## GaP:Si (F-43m, N_Si = 3.9×10²⁰ cm⁻³, 1.56% of Ga sites), neutral dopants in a periodic supercell, undoped r2SCAN lattice parameters, without SOC
LAK on r2SCAN geometries results
remark: the same calculation in HSE06 missed its lab check
electron effective mass from the plasma frequency (undoped host, rigid bands, same n): 0.400 mₑ
ħω_p (unscreened, undoped host in the RBA, equal electron density): 1.15 eV

## α-Ga₂O₃:H (R-3c) with 1.04% of O replaced by H (6.5 × 10^20 cm^-3), neutral dopants in a periodic supercell, undoped r2SCAN lattice parameters, without SOC
TASK on r2SCAN geometries results
remark: the same calculation in HSE06 missed its lab check
electron effective mass from the plasma frequency (undoped host, rigid bands, same n): 0.388 mₑ
ħω_p (unscreened, undoped host in the RBA, equal electron density): 1.52 eV

## 2H-WSe2 (P63/mmc) with Sb on 6.25% of the Se sites (2.0×10²¹ cm⁻³), bulk layered crystal, periodic array of neutral dopants, at the undoped r2SCAN+rVV10 lattice, no spin-orbit coupling
TASK on r2SCAN+rVV10 geometries results
remark: the same calculation in HSE06 missed its lab check
rigid-band optical mass of the undoped host at the same hole density: 0.867 mₑ
ħω_p (unscreened, undoped host in the RBA, equal hole density): 1.79 eV

## AlAs:Ge (F-43m, N_Ge = 6.8×10²⁰ cm⁻³, 3.12% of As sites), neutral dopants in a periodic supercell, undoped r2SCAN lattice parameters, without SOC
r2SCAN meta-GGA results
remark: the same calculation in HSE06 missed its lab check
rigid-band optical mass of the undoped host at the same hole density: 0.552 mₑ
ħω_p (unscreened, undoped host in the RBA, equal hole density): 1.31 eV

## AlP:Zn (F-43m, N_Zn = 3.8×10²⁰ cm⁻³, 1.56% of Al sites), neutral dopants in a periodic supercell, undoped r2SCAN lattice parameters, without SOC
LAK on r2SCAN geometries results
remark: the same calculation in HSE06 missed its lab check
rigid-band optical mass of the undoped host at the same hole density: 0.660 mₑ
ħω_p (unscreened, undoped host in the RBA, equal hole density): 0.891 eV

## 2H-WSe₂:Cl (P63/mmc, 6.25% Se-site substitution, [Cl] = 2.0×10²¹ cm⁻³), non-SOC calculation, bulk layered phase, ordered array of charge-neutral dopants, undoped lattice constants from r2SCAN+rVV10
r2SCAN on r2SCAN+rVV10 geometries results
remark: the same calculation in HSE06 missed its lab check
electron effective mass from the plasma frequency (undoped host, rigid bands, same n): 0.635 mₑ
ħω_p (unscreened, undoped host in the RBA, equal electron density): 2.09 eV

## anatase TiO2 (I41/amd) with H on 1.56% of the O sites (9.1×10²⁰ cm⁻³), periodic array of neutral dopants, at the undoped r2SCAN lattice, no spin-orbit coupling
r2SCAN meta-GGA results
remark: the same calculation in HSE06 missed its lab check
electron effective mass from the plasma frequency (undoped host, rigid bands, same n): 0.878 mₑ
ħω_p (unscreened, undoped host in the RBA, equal electron density): 1.20 eV

## crystalline InAlP₂ (P-4m2) with 6.8×10²⁰ cm⁻³ of Be impurities at 6.25% Al-site occupancy, ordered alloy, neutral dopants in a periodic supercell, undoped r2SCAN lattice parameters, without SOC
LAK on r2SCAN geometries results
remark: the same calculation in HSE06 missed its lab check
rigid-band optical mass of the undoped host at the same hole density: 0.700 mₑ
ħω_p (unscreened, undoped host in the RBA, equal hole density): 1.16 eV

## Ti-doped α-Ga₂O₃ (R-3c) with 3.12% of the Ga sites substituted (1.3×10²¹ cm⁻³), neutral dopant array, unrelaxed cell (undoped r2SCAN lattice), site symmetry 1, SOC off
r2SCAN meta-GGA results
remark: the same calculation in HSE06 missed its lab check; another form is close in energy, and other methods may prefer it; dopant states pin the Fermi level, so the carrier count is an estimate
electron effective mass from the plasma frequency (undoped host, rigid bands, same n): 0.271 mₑ
ħω_p (unscreened, undoped host in the RBA, equal electron density): 0.445 eV

## GaP:S (F-43m, N_S = 3.9×10²⁰ cm⁻³, 1.56% of P sites), neutral dopants in a periodic supercell, undoped r2SCAN lattice parameters, without SOC
TASK on r2SCAN geometries results
remark: the same calculation in HSE06 missed its lab check; the sampled k-points may miss some valleys
m*_opt (undoped host + jellium, same electron concentration): 0.359 mₑ
Drude plasma frequency of the pristine host with the same electron concentration and a uniform compensating background: 1.22 eV

## Ge-doped α-Ga₂O₃ (R-3c) with 3.12% of the Ga sites substituted (1.3×10²¹ cm⁻³), neutral dopants in a periodic supercell, undoped r2SCAN lattice parameters, without SOC
r2SCAN meta-GGA results
remark: the same calculation in HSE06 missed its lab check
electron effective mass from the plasma frequency (undoped host, rigid bands, same n): 0.438 mₑ
ħω_p (unscreened, undoped host in the RBA, equal electron density): 2.02 eV

## Ge-doped BAs (F-43m, 6.25% of As sites substituted, 2.3×10²¹ cm⁻³), neutral dopants in a periodic supercell, undoped r2SCAN lattice parameters, without SOC
TASK on r2SCAN geometries results
remark: the same calculation in HSE06 missed its lab check
rigid-band optical mass of the undoped host at the same hole density: 0.342 mₑ
ħω_p (unscreened, undoped host in the RBA, equal hole density): 3.03 eV

## hexagonal 2H-MoTe₂ (P63/mmc) with Mo sites 2% occupied by Nb (2.6×10²⁰ dopants/cm³), non-SOC calculation, bulk layered phase, ordered array of charge-neutral dopants, undoped lattice constants from r2SCAN+rVV10
LAK on r2SCAN+rVV10 geometries results
remark: the same calculation in HSE06 missed its lab check
rigid-band optical mass of the undoped host at the same hole density: 1.13 mₑ
ħω_p (unscreened, undoped host in the RBA, equal hole density): 0.562 eV

## 4H-SiC:Bi (P63mc, 1.56% of C sites, [Bi] = 7.6×10²⁰ cm⁻³), neutral dopant in a periodic supercell, hexagonal site with 4 Si neighbors, undoped r2SCAN lattice parameters, 3m site symmetry, without SOC
TASK on r2SCAN geometries results
remark: the same calculation in HSE06 missed its lab check; another form is close in energy, and other methods may prefer it
electron effective mass from the plasma frequency (undoped host, rigid bands, same n): 0.407 mₑ
ħω_p (unscreened, undoped host in the RBA, equal electron density): 1.60 eV

## Si3Ge (P-4m2) with Ga on 0.694% of the Si sites (2.5×10²⁰ cm⁻³), ordered alloy, periodic array of neutral dopants, site beside 2 Si and 2 Ge, at the undoped r2SCAN lattice, site symmetry mm2, no spin-orbit coupling
TASK on r2SCAN geometries results
remark: the same calculation in HSE06 missed its lab check; another form is close in energy, and other methods may prefer it
rigid-band optical mass of the undoped host at the same hole density: 0.286 mₑ
ħω_p (unscreened, undoped host in the RBA, equal hole density): 1.10 eV

## P4̅m2 InAlP₂ with Se at 6.8×10²⁰ cm⁻³ on 3.12% of P sites, ordered alloy, neutral dopants in a periodic supercell, undoped r2SCAN lattice parameters, without SOC
TASK on r2SCAN geometries results
remark: the same calculation in HSE06 missed its lab check; the sampled k-points may miss some valleys
m*_opt (undoped host + jellium, same electron concentration): 0.472 mₑ
Drude plasma frequency of the pristine host with the same electron concentration and a uniform compensating background: 1.41 eV